Simulation summary

formula  space group  functional  remark  νLO(Γ) [1/cm]
LaVO4  P21/c  BLYP  the highest of several in any direction  887
SrBi2Nb2O9  Cmc21  r²SCAN+rVV10  the highest of several in any direction  894